{"compound": "RuTeCl", "space_group": "P-1", "system": "P-1 order with 62% unlike pairs", "method": "N12", "remark": "doubtful: it includes the strain energy of another functional's geometry", "energy relative to the C2/m order [meV/atom]": 21.03}